Calculations on the ordered Ge0.5Si0.5O2 (010) surface (space group #7) (7.1 Å film) with HSE06@PBE yield an ionization energy of 9.31 eV.